First-principles data

PBEsol on HSE06 geometries gives Li on Ga's site next to S on N's site in wurtzite GaN [P63mc] (charge 0, spin 1/2, about Cs symmetry, nucleus: Ga with 4 N at 1.94 to 1.96 Å, 3.51 Å from the atom with the most spin, mean of 2 alike) a nuclear quadrupole coupling constant (NQCC) of gallium-69 of 3.27 MHz and a spin-up minus spin-down electron count in the atom's Voronoi cell of -0.001 electrons.
DD-PBE0 on HSE06 geometries predicts that interstitial C in beta-Ga2O3 [C2/m] (charge +1, spin 1/2, about C1 symmetry, nucleus: Ga with 6 O at 1.93 to 2.08 Å, 3.2 Å from the atom with the most spin) (remark: this charge is never the stable one) has a nuclear quadrupole coupling constant (NQCC) of gallium-69 of 19.1 MHz and a spin-up minus spin-down electron count in the atom's Voronoi cell of 0.012 electrons.
PBEsol on HSE06 geometries gives a defect pair of gallium on the aluminum site and yttrium on the aluminum site (Ga_Al–Y_Al) in sapphire (Al2O3) (charge -1, spin 1/2, about C1 symmetry, nucleus: Ga with 4 O at 1.88 to 2.23 Å, part of the defect and with the most spin) (remark: this charge is never the stable one; the sign means little, as η is near 1) a nuclear quadrupole coupling constant (NQCC) of gallium-69 of 25.9 MHz.
DD-PBE0 on HSE06 geometries predicts that a defect pair of gallium on the hafnium site and a hydrogen interstitial defect (Ga_Hf–H_i) in ordered Hf0.5Zr0.5O2 [Pc] (polar orthorhombic phase, Hf and Zr in alternate (001) planes, charge +1, spin 1/2, about C1 symmetry, nucleus: Ga with 5 O at 1.92 to 2.01 Å and 1 H at 2.15 Å, part of the defect, 2.5 Å from the atom with the most spin) (remark: a lower, rearranged state exists) has a nuclear quadrupole coupling constant (NQCC) of gallium-69 of 16.5 MHz and a spin-up minus spin-down electron count in the atom's Voronoi cell of 0.000 electrons.
HSE predicts that a defect pair of gallium on the silicon site and gallium on the silicon site (Ga_Si–Ga_Si) in quartz (SiO2) [P3221] (charge -1, spin 1/2, about C1 symmetry, nucleus: Ga with 4 O at 1.78 to 1.90 Å, part of the defect, 1.9 Å from the atom with the most spin) has a nuclear quadrupole coupling constant (NQCC) of gallium-69 of 34.7 MHz, a η of 0.09, a spin-up minus spin-down electron count in the atom's Voronoi cell of -0.005 electrons, a s-projected spin magnetization within the atom's PAW sphere of -0.005 electrons, a p contribution to the site's PAW-sphere spin magnetisation of -0.011 electrons and a d contribution to the site's PAW-sphere spin magnetisation of 0.005 electrons.